DFT results

With HSE06 hybrid DFT, we obtain for F replacing C (F_C) (next to 3 Hf and 3 Zr) in Hf₂Zr₃C₂N₃ (R3m, No. 160) (1 out of 8) (remark: doubtful) a substitutional energy of -1.3 eV.
Calculations on As replacing P (As_P) in Sr₂Pd₄PSb₃ (P4̄m2, No. 115) (1 out of 4) with PET-OMat-S (machine-learned potential) yield a substitutional energy of -0.3 eV.
Calculations on Rh substituting for Nb (12-fold site) in Nb5Te4 (I4/m) (1 in 15) with DFT (PBEsol) yield a substitutional energy of 0.7 eV.
With r2SCAN meta-GGA, we obtain for P replacing O (P_O) in rutile VO₂ (P4₂/mnm, No. 136) (1 out of 16) (remark: doubtful) a substitutional energy of 5.6 eV.
With PET-OMat-S (machine-learned potential), we obtain for Sb substituting for P in Al7PAs6 (Cm) (1 in 5) a substitutional energy of 1.1 eV.
Calculations on Rh replacing Al (Rh_Al) in delafossite AgAlO₂ (R3̄m, No. 166) (1 out of 13) with r²SCAN+SOC yield a substitutional energy of 5.8 eV.
With HSE06 hybrid DFT, we obtain for Se replacing O (Se_O) (site 2 of 2) in Ta₂VO₆ (P4₂/mnm, No. 136) (1 out of 24) (remark: not the ground state) a substitutional energy of 6.1 eV.
With HSE06 hybrid DFT, we obtain for Al replacing Ge (Al_Ge) (5-fold site) in LaNiGe₃ (I4mm, No. 107) (1 out of 15) a substitutional energy of -0.1 eV.
Calculations on Si replacing Al (Si_Al) (site 2 of 2) in ordered Ga₀.₄Al₀.₆P (C2, No. 5) (1 out of 9) with PBEsol+D3(BJ) (remark: doubtful: it includes the strain energy of another functional's geometry) yield a substitutional energy of 1.4 eV.
With r²SCAN+D3(BJ), we obtain for Cl replacing Br (Cl_Br) (site 2 of 2) in Te₂Br (Pnma, No. 62) (1 out of 16) a substitutional energy of -0.1 eV.
Calculations on Y substituting for Sr (site 3 of 3) in Sr3Sc4O9 (R3) (1 in 6) with r2SCAN meta-GGA yield a substitutional energy of 0.2 eV.
Calculations on Na replacing Hf (Na_Hf) in HfTiAsP (P6̄m2, No. 187) (1 out of 8) with SG4 (remark: doubtful: it includes the strain energy of another functional's geometry) yield a substitutional energy of 3.2 eV.
Calculations on Ba substituting for Sr in SrMgNiGa (R3m) (1 in 8) with PET-MAD-S 1.6 (machine-learned potential) yield a substitutional energy of 0.1 eV.
With r2SCAN meta-GGA, we obtain for Ag replacing Cu (Ag_Cu) in TiCu₂Al (Fm3̄m, No. 225) (1 out of 16) a substitutional energy of 0.8 eV.
Calculations on La replacing Sr (La_Sr) (14-fold site) in Ba₂Sr₃InGa₅ (P6̄m2, No. 187) (1 out of 12) with r²SCAN+SOC (remark: doubtful: it includes the strain energy of another functional's geometry) yield a substitutional energy of -0.4 eV.
With DFT (PBEsol), we obtain for Al replacing Zn (Al_Zn) in ZnGa₂O₄ (Imma, No. 74) (1 out of 4) a substitutional energy of -2.7 eV.